We ran binary-encounter-Bethe (BEB) theory on G0W0 levels//ωB97X-D3(BJ) on gaseous LaH(OEt)2 (name: diethoxohydridolanthanum) (remark: not checked against measurements) and found that its total electron-impact ionization cross section at 70 eV is 22.7 Å², its total electron-impact ionization cross section at 100 eV is 22.0 Å², its total electron-impact ionization cross section at 200 eV is 17.5 Å², its total electron-impact ionization cross section at 500 eV is 10.3 Å² and its total electron-impact ionization cross section at 1000 eV is 6.21 Å².